DFT results

Calculations on TeS in P1 (-3% biaxial strain in the (001) plane, other dimensions held) with PBEsol (remark: without LO-TO splitting) yield a highest-frequency Γ mode without LO–TO splitting of 376 1/cm.